(100) Cu1 Ti2 surface (I4/mmm, no. 139), film thickness 7.2 Å
functional: DFT-PBEsol
surface energy: 2.32 J/m²

chalcopyrite AgInSe2 (I-42d)
functional: HSEsol
calculated band gap: 0.82 eV
lab value: band gap 1.18 eV

(001) Cr2 S4 Ti1 surface (C2/m, no. 12), film thickness 5.3 Å
functional: DFT-PBEsol
surface energy: 0.40 J/m²

(10$\bar{1}$0) Au1 Pd1 Sn2 surface (P$\bar{3}$m1, no. 164), film thickness 7.3 Å
functional: DFT (r2SCAN)
work function: 4.24 eV

(100) Pb4 Se5 Sn1 surface (I4/mmm, no. 139), film thickness 8.6 Å
functional: hybrid DFT (HSE06)
calculated smallest direct gap: 1.298 eV

ordered PbSi$_{0.5}$Ge$_{0.5}$O$_4$ (Pm, no. 6)
functional: AM05
energy of mixing from PbSiO4 and PbGeO4 in the Pmn21 structure: 3.568 meV/atom

theta-Al$_2$O$_3$, N substitutional on O (site 2 of 3), N doping level: 8.33%
functional: DFT-PBEsol
calculated widest gap near the Fermi level: 2.908 eV
calculated gap between filled and empty levels: 1.266 eV
lab value: undoped Al2O3 (θ, C2/m): band gap 7.4 eV

ordered AlAs$_{0.875}$Sb$_{0.125}$ (Pm, no. 6), neutral antisite Sb on the As sublattice (site 6 of 7), 32 atoms per supercell, pure elements as reference
functional: DFT-PBEsol
formation energy: 0.83 eV

PtNiSi2 (Pm)
functional: DFT (r2SCAN)
density of states within about 0.4 eV of the Fermi level: 0.258 states/eV per atom

(001) rock-salt RbF surface, film thickness 17.2 Å
functional: DFT-PBEsol
surface energy: 0.24 J/m²

alpha-AgF$_2$ (Pbca, no. 61), free-standing 2D crystal, 1L nanosheet
functional: rev-vdW-DF2
cleavage energy: 0.55 J/m²

B4 Co1 Fe3 Ni4 (Amm2, no. 38)
functional: DFT (r2SCAN)
mean distance from Co to its 15 nearest neighbours: 2.468 Å

Al3 In1 N6 Sc2 (P31m, no. 157)
functional: PET-OMat-S (machine-learned potential)
volume: 12.8 Å³ per atom

InS (P63/mmc), sheet, 1 layer
functional: PBE0@PBE
electron affinity: 3.90 eV

rhombohedral Cr$_2$S$_3$, As substitutional on S, sublattice concentration 1/18
functional: DFT (r2SCAN)
lattice constant a: 5.974 Å
lattice constant c: 16.71 Å
mean distance from the doped site to its 4 nearest neighbours: 2.516 Å
change in volume per atom: 0.285 %

O5 Sn1 W1 (Pmc2$_1$, no. 26)
functional: DFT (LDA)
mean electron effective mass: 0.39 electron masses

LaYSc2O6 (Cm), (010) surface, 3.5 Å film
functional: hybrid DFT (HSE06)
calculated smallest direct gap: 4.266 eV

C3 Ta1 V2 (P$\bar{6}$2c, no. 190)
functional: PET-OMat-S (machine-learned potential)
shear modulus (Hill average): 149.3 GPa
Young's modulus (Hill average): 383.1 GPa
elastic constant C11: 485.0 GPa
elastic constant C12: 170.6 GPa
elastic constant C13: 160.8 GPa
elastic constant C33: 724.8 GPa

(001) O4 Ta1 Y1 surface (P2$_1$, no. 4), film thickness 5.4 Å
functional: MACE-MPA-0+D3(BJ) (machine-learned potential)
surface energy: 2.23 J/m²

(001) O6 P2 Zn1 surface (C2/c, no. 15), film thickness 4.7 Å
functional: PW91
ionization potential: 8.10 eV

(10$\bar{1}$0) wurtzite ZnSe surface (P6$_3$mc, no. 186), film thickness 10.4 Å
functional: DFT-PBEsol
surface energy: 0.37 J/m²
lab value: ZnSe (F-43m): surface energy 0.6 J/m² ((110) face, fracture energy, fracture experiments)

L12 Pd$_3$Fe, neutral antisite Pd on the Fe sublattice, 32-atom cell, Fe-rich growth conditions
functional: SevenNet-l3i5 (machine-learned potential)
formation energy: 0.98 eV

Bi1 Sb1 Se1 Te2 (R3m, no. 160)
functional: PBEsol+D3(BJ)+SOC
remark: doubtful: it includes the strain energy of another functional's geometry
formation energy: -0.20 eV per atom

O3 Sn1 Sr1 (Imma, no. 74), N substitutional on O (3-fold site), sublattice concentration 1/24
functional: DFT (r2SCAN)
net spin moment of the cell: 1 μB
largest spin moment on one atom: 0.669 μB

B1 Cu2 Ga1 Se4 (I$\bar{4}$, no. 82)
functional: DFT-PBEsol
mean electron effective mass: 0.10 electron masses

(11$\bar{2}$0) Ag1 Co1 surface (R$\bar{3}$m, no. 166), film thickness 5.3 Å
functional: DFT-PBEsol
mean distance to the nearest neighbour: 2.437 Å
distance between the film's outermost nuclei: 4.230 Å
shortest distance between two atoms: 2.275 Å

La1 Nb1 O8 Si2 (I$\bar{4}$m2, no. 119)
functional: SevenNet-0 (machine-learned potential)
formation energy: -2.78 eV per atom

Ga6 S2 Se1 Te3, free-standing 2D crystal
functional: PET-OMAD-S+D3(BJ) (machine-learned potential)
mean in-plane Young's modulus of the sheet: 62.76 N/m

(100) FeB-type TiSi surface (Pnma, no. 62), film thickness 9.8 Å
functional: DFT-PBE
work function: 2.98 eV

Mo3 Nb1 S8 (Pmm2, no. 25)
functional: DFT (LDA)
density of states within about 0.4 eV of the Fermi level: 0.240 states/eV per atom

Ge2 Pd2 Sr1 (I4/mmm, no. 139), Si substitutional on Ge, sublattice concentration 1/10
functional: DFT-PBEsol
density of states within about 0.4 eV of the Fermi level: 0.544 states/eV per atom

(110) Ag1 Al2 Cu1 surface (P4mm, no. 99), film thickness 6.0 Å
functional: DFT-PBEsol
density of states within about 0.2 eV of the Fermi level: 0.383 states/eV per atom